Calculated properties

When Zn2STe (space group R3m) is calculated with Stillinger-Weber (force field), the mean atomic volume is 24 A^3/atom.